Computed values

[DFT (r2SCAN)] LiLaNi [Cmcm]: magnetization M = 0.0 μB/atom
[DFT (r2SCAN)] BaGa2GeSe6 [P1]: magnetization M = 0.0 μB/atom
[DFT (r2SCAN)] SnSb4O12 [Pbcn]: magnetization M = 0.0 μB/atom
[r²SCAN+rVV10] Pd4Pt5 [I4/mmm] (remark: the magnetic order is undecided): magnetization M = 0.2 μB/atom
[r²SCAN+rVV10] BaMg5Bi4 [P-3m1]: magnetization M = 0.0 μB/atom
[DFT (r2SCAN)] Ca3La3Pt4 [Amm2]: magnetization M = 0.0 μB/atom
[r²SCAN+rVV10] Zn3SeS2 [Fdd2]: magnetization M = 0.0 μB/atom
[DFT (r2SCAN)] Ta3Al2C [P4132]: magnetization M = 0.0 μB/atom
[r²SCAN+rVV10] Cr5S8 [C2/m] (remark: the magnetic order is undecided): magnetization M = 0.6 μB/atom
[DFT (PBEsol)] ZnAlSbTe [R3m]: magnetization M = 0.0 μB/atom
[PBE0] calcium monotelluride [Pm-3m]: magnetization M = 0.0 μB/atom
[DFT (r2SCAN)] CsCu4Se3 [P4/mmm]: magnetization M = 0.0 μB/atom
[hybrid DFT (HSE06)] CaV2O6 [C2/m]: magnetization M = 0.0 μB/atom
[DFT (r2SCAN)] Ni2Se [Cmcm] (remark: the magnetic order is undecided): magnetization M = 0.3 μB/atom
[DFT (r2SCAN)] Nb3W2Mo4 [P-3m1]: magnetization M = 0.0 μB/atom
[rev-vdW-DF2] Ta2Te3 [C2/m]: magnetization M = 0.0 μB/atom
[r²SCAN+rVV10] Cu2CdSiTe2S2 [Fmm2]: magnetization M = 0.0 μB/atom
[DFT (r2SCAN)] Ca2MnZn2As2O2 [I4/mmm] (remark: the magnetic order is undecided): magnetization M = 0.0 μB/atom
[HSE06+D3] La3AgSnS7 [P63]: magnetization M = 0.0 μB/atom
[hybrid DFT (HSE06)] Hf2InN [P63/mmc]: magnetization M = 0.0 μB/atom
[r²SCANh] In2Ti2O7 [C2/m]: magnetization M = 0.0 μB/atom
[DFT (r2SCAN)] GdRu3B2 [P6/mmm]: magnetization M = 1.1 μB/atom
[r²SCAN+rVV10] MgPt2Sn2 [P-3m1]: magnetization M = 0.0 μB/atom
[optB86b-vdW] Si2ON2 [Cmc21]: magnetization M = 0.0 μB/atom
[DFT (r2SCAN)] YGaN2 [Pmma]: magnetization M = 0.0 μB/atom
[DFT (PBEsol)] Ac5GeTe4 [I4/m]: magnetization M = 0.0 μB/atom
[r²SCAN+rVV10] In3Te2Se2 [R-3m]: magnetization M = 0.0 μB/atom
[r²SCAN+rVV10] cuprostibite (dicopper antimonide): magnetization M = 0.0 μB/atom
[DFT (r2SCAN)] Y4GaGe3 [Pmm2]: magnetization M = 0.0 μB/atom
[DFT (r2SCAN)] La4Mg [I4/mmm]: magnetization M = 0.1 μB/atom
[r²SCAN+rVV10] Ba8CuIn2 [C2/m]: magnetization M = 0.0 μB/atom
[DFT (r2SCAN)] SnSi3 [Pm-3m]: magnetization M = 0.0 μB/atom